{"compound": "wurtzite cadmium monosulfide", "system": "C_{Cd} defect", "method": "HSE06 hybrid DFT", "zero phonon line (electron capture at charge +2) [eV]": 1.16, "relaxation energy (electron capture at charge +2) [eV]": 0.46, "mean phonon energy (electron capture at charge +2) [meV]": 30, "lower bound on the Huang Rhys factor (electron capture at charge +2)": 15.5, "classical barrier to nonradiative capture (electron capture at charge +2) [eV]": 0.27, "emission peak if radiative (electron capture at charge +2) [eV]": 0.70}
{"compound": "zinc blende boron monophosphide", "system": "N_{i} defect", "method": "r2SCAN with HSE06 band edges", "remark": "a lower state may be missing", "zero phonon line (hole capture at charge -1) [eV]": 1.04, "relaxation energy (hole capture at charge -1) [eV]": 0.19, "mean phonon energy (hole capture at charge -1) [meV]": 65, "lower bound on the Huang Rhys factor (hole capture at charge -1)": 3.0, "classical barrier to nonradiative capture (hole capture at charge -1) [eV]": 0.95, "emission width at 300 K (hole capture at charge -1) [eV]": 0.28}
{"compound": "tetragonal BaTiO3", "space_group": "P4mm", "system": "La on Ti's site", "method": "HSE06 hybrid DFT", "remark": "the perfect host is probably unstable at 0 K; not checked against measurements", "zero phonon line (electron capture at charge 0) [eV]": 3.02, "relaxation energy (electron capture at charge 0) [eV]": 1.28, "mean phonon energy (electron capture at charge 0) [meV]": 56, "lower bound on the Huang Rhys factor (electron capture at charge 0)": 23.0, "classical barrier to nonradiative capture (electron capture at charge 0) [eV]": 0.59, "emission peak if radiative (electron capture at charge 0) [eV]": 1.74}
{"compound": "monoclinic ZrO2", "space_group": "P21/c", "system": "Mn on Zr's site", "method": "r2SCAN with HSE06 band edges", "remark": "this method missed its lab check on levels", "zero phonon line (electron capture at charge 0) [eV]": 2.78, "relaxation energy (electron capture at charge 0) [eV]": 1.12, "mean phonon energy (electron capture at charge 0) [meV]": 69, "lower bound on the Huang Rhys factor (electron capture at charge 0)": 16.3, "classical barrier to nonradiative capture (electron capture at charge 0) [eV]": 0.61, "emission width at 300 K (electron capture at charge 0) [eV]": 0.70}
{"compound": "wurtzite gallium mononitride", "system": "Ir_{Ga} defect", "method": "DD-RSH-CAM", "zero phonon line (electron capture at charge +2) [eV]": 1.96, "relaxation energy (electron capture at charge +2) [eV]": 0.66, "mean phonon energy (electron capture at charge +2) [meV]": 81, "lower bound on the Huang Rhys factor (electron capture at charge +2)": 8.2, "classical barrier to nonradiative capture (electron capture at charge +2) [eV]": 0.63, "emission peak if radiative (electron capture at charge +2) [eV]": 1.30}
{"compound": "Cu2O", "space_group": "Pn-3m", "system": "Bi on Cu's site", "method": "r2SCAN with HSE06 band edges", "zero phonon line (hole capture at charge 0) [eV]": 1.06, "relaxation energy (hole capture at charge 0) [eV]": 0.06, "emission width at 300 K (hole capture at charge 0) [eV]": 0.13}
{"compound": "B-ditantalum pentoxide", "system": "C_{O} defect, Wyckoff position 8f, coordinated by 2 Ta at 1.92 Å on average", "method": "r2SCAN with HSE06 band edges", "zero phonon line (hole capture at charge +2) [eV]": 2.68, "relaxation energy (hole capture at charge +2) [eV]": 1.00, "mean phonon energy (hole capture at charge +2) [meV]": 96, "classical barrier to nonradiative capture (hole capture at charge +2) [eV]": 0.70, "emission width at 300 K (hole capture at charge +2) [eV]": 0.75}
{"compound": "3C-carborundum", "system": "Co_{Si} defect", "method": "HSE06 hybrid DFT", "remark": "this method missed its lab check on levels", "zero phonon line (electron capture at charge +1) [eV]": 1.23, "relaxation energy (electron capture at charge +1) [eV]": 0.41, "mean phonon energy (electron capture at charge +1) [meV]": 85, "lower bound on the Huang Rhys factor (electron capture at charge +1)": 4.8, "classical barrier to nonradiative capture (electron capture at charge +1) [eV]": 0.41, "emission peak if radiative (electron capture at charge +1) [eV]": 0.82}
{"compound": "ZnInGaO4", "space_group": "R3m", "system": "Ba on In's site", "method": "DD-RSH-CAM", "remark": "a lower state may be missing; this method missed its lab check on levels", "zero phonon line (electron capture at charge 0) [eV]": 2.86, "relaxation energy (electron capture at charge 0) [eV]": 1.08, "mean phonon energy (electron capture at charge 0) [meV]": 44, "lower bound on the Huang Rhys factor (electron capture at charge 0)": 24.5, "classical barrier to nonradiative capture (electron capture at charge 0) [eV]": 0.73, "emission peak if radiative (electron capture at charge 0) [eV]": 1.78}
{"compound": "diamond-cubic germanium", "system": "H_{Ge} defect", "method": "HSE06 hybrid DFT", "remark": "an unsure finite-size correction; may be too deep; a charge may not be stable; this method missed its lab check on levels", "zero phonon line (hole capture at charge -2) [eV]": 0.38, "relaxation energy (hole capture at charge -2) [eV]": 0.10, "mean phonon energy (hole capture at charge -2) [meV]": 27, "lower bound on the Huang Rhys factor (hole capture at charge -2)": 3.6, "classical barrier to nonradiative capture (hole capture at charge -2) [eV]": 0.21, "emission peak if radiative (hole capture at charge -2) [eV]": 0.29}
{"compound": "anatase titanium(IV) oxide", "space_group": "I4_1/amd", "system": "Co_{i} defect", "method": "DD-RSH-CAM", "remark": "a lower state may be missing; this method missed its lab check on levels", "zero phonon line (hole capture at charge +2) [eV]": 2.36, "relaxation energy (hole capture at charge +2) [eV]": 1.40, "mean phonon energy (hole capture at charge +2) [meV]": 70, "lower bound on the Huang Rhys factor (hole capture at charge +2)": 19.9, "classical barrier to nonradiative capture (hole capture at charge +2) [eV]": 0.17, "emission peak if radiative (hole capture at charge +2) [eV]": 0.96}
{"compound": "cubic diamond (carbon)", "system": "H_{i} defect", "method": "r2SCAN with HSE06 band edges", "remark": "not checked against measurements", "zero phonon line (electron capture at charge +1) [eV]": 3.77, "relaxation energy (electron capture at charge +1) [eV]": 1.26, "mean phonon energy (electron capture at charge +1) [meV]": 109, "lower bound on the Huang Rhys factor (electron capture at charge +1)": 11.5, "classical barrier to nonradiative capture (electron capture at charge +1) [eV]": 1.25, "emission width at 300 K (electron capture at charge +1) [eV]": 0.89}
{"compound": "zinc blende Ge0.5Si0.5", "system": "F_{Ge} defect", "method": "r2SCAN with HSE06 band edges", "zero phonon line (hole capture at charge -1) [eV]": 0.59}
{"compound": "2H-tungsten(IV) sulfide", "system": "H_{i} defect", "method": "HSE06 hybrid DFT", "remark": "a charge may not be stable; not checked against measurements", "zero phonon line (hole capture at charge 0) [eV]": 1.00, "relaxation energy (hole capture at charge 0) [eV]": 0.70, "mean phonon energy (hole capture at charge 0) [meV]": 52, "lower bound on the Huang Rhys factor (hole capture at charge 0)": 13.4, "classical barrier to nonradiative capture (hole capture at charge 0) [eV]": 0.03}
{"compound": "CuAu-ordered GaAlAs2", "space_group": "P-4m2", "system": "Zr on Ga's site, an ordered alloy", "method": "r2SCAN with HSE06 band edges", "remark": "this method missed its lab check on levels", "zero phonon line (hole capture at charge 0) [eV]": 1.23, "relaxation energy (hole capture at charge 0) [eV]": 0.11, "emission width at 300 K (hole capture at charge 0) [eV]": 0.18}
{"compound": "baddeleyite-type hafnium(IV) oxide", "system": "Ni_{i} defect", "method": "DD-RSH-CAM", "remark": "a lower state may be missing; this method missed its lab check on levels", "zero phonon line (hole capture at charge +1) [eV]": 3.96, "relaxation energy (hole capture at charge +1) [eV]": 1.03, "mean phonon energy (hole capture at charge +1) [meV]": 61, "lower bound on the Huang Rhys factor (hole capture at charge +1)": 17.0, "classical barrier to nonradiative capture (hole capture at charge +1) [eV]": 2.09, "emission peak if radiative (hole capture at charge +1) [eV]": 2.94}
{"compound": "tetragonal lead(II) titanate", "system": "W_{Ti} defect", "method": "DD-RSH-CAM", "zero phonon line (hole capture at charge +1) [eV]": 2.45, "relaxation energy (hole capture at charge +1) [eV]": 0.97, "mean phonon energy (hole capture at charge +1) [meV]": 88, "lower bound on the Huang Rhys factor (hole capture at charge +1)": 11.1, "classical barrier to nonradiative capture (hole capture at charge +1) [eV]": 0.56, "emission peak if radiative (hole capture at charge +1) [eV]": 1.48}
{"compound": "corundum (aluminum(III) oxide)", "system": "Y_{Al} defect", "method": "HSE06 hybrid DFT", "zero phonon line (electron capture at charge +1) [eV]": 7.75, "relaxation energy (electron capture at charge +1) [eV]": 1.61, "mean phonon energy (electron capture at charge +1) [meV]": 83, "lower bound on the Huang Rhys factor (electron capture at charge +1)": 19.4, "classical barrier to nonradiative capture (electron capture at charge +1) [eV]": 5.86, "emission peak if radiative (electron capture at charge +1) [eV]": 6.14}
{"compound": "ZnTe", "space_group": "F-43m", "system": "interstitial Mo", "method": "DD-RSH-CAM", "remark": "a lower state may be missing; this method missed its lab check on levels", "zero phonon line (electron capture at charge +2) [eV]": 1.77, "relaxation energy (electron capture at charge +2) [eV]": 0.30, "mean phonon energy (electron capture at charge +2) [meV]": 16, "lower bound on the Huang Rhys factor (electron capture at charge +2)": 18.6, "classical barrier to nonradiative capture (electron capture at charge +2) [eV]": 1.77, "emission peak if radiative (electron capture at charge +2) [eV]": 1.47}
{"compound": "wurtzite CdSe", "space_group": "P63mc", "system": "Sn on Cd's site", "method": "HSE06 hybrid DFT", "remark": "a charge may not be stable", "zero phonon line (hole capture at charge +1) [eV]": 1.03, "relaxation energy (hole capture at charge +1) [eV]": 0.48, "mean phonon energy (hole capture at charge +1) [meV]": 20, "lower bound on the Huang Rhys factor (hole capture at charge +1)": 23.4, "classical barrier to nonradiative capture (hole capture at charge +1) [eV]": 0.16, "emission peak if radiative (hole capture at charge +1) [eV]": 0.55}
{"compound": "2H-tungsten(IV) selenide", "space_group": "P6_3/mmc", "system": "Re_{W} defect", "method": "r2SCAN+rVV10 with HSE06 band edges", "zero phonon line (hole capture at charge 0) [eV]": 1.08, "relaxation energy (hole capture at charge 0) [eV]": 0.23, "mean phonon energy (hole capture at charge 0) [meV]": 16, "lower bound on the Huang Rhys factor (hole capture at charge 0)": 14.1, "classical barrier to nonradiative capture (hole capture at charge 0) [eV]": 0.81, "emission width at 300 K (hole capture at charge 0) [eV]": 0.26}
{"compound": "As2Se3", "space_group": "C2/m", "system": "Cu on As's site, on the 4i site with 6 Se neighbours at a mean 2.68 Å", "method": "r2SCAN+rVV10 with HSE06 band edges", "remark": "this method missed its lab check on levels", "zero phonon line (hole capture at charge -2) [eV]": 0.60}
{"compound": "Al7BN8", "space_group": "Cm", "system": "Ti_{B} defect, ordered alloy", "method": "DD-RSH-CAM", "remark": "this method missed its lab check on levels", "zero phonon line (hole capture at charge 0) [eV]": 3.41, "relaxation energy (hole capture at charge 0) [eV]": 0.99, "mean phonon energy (hole capture at charge 0) [meV]": 84, "lower bound on the Huang Rhys factor (hole capture at charge 0)": 11.8, "classical barrier to nonradiative capture (hole capture at charge 0) [eV]": 1.47, "emission peak if radiative (hole capture at charge 0) [eV]": 2.42}
{"compound": "2H-MoS2", "space_group": "P63/mmc", "system": "interstitial Si", "method": "r2SCAN+rVV10 with HSE06 band edges", "remark": "a lower state may be missing", "zero phonon line (hole capture at charge +1) [eV]": 0.83, "relaxation energy (hole capture at charge +1) [eV]": 0.03, "emission width at 300 K (hole capture at charge +1) [eV]": 0.10}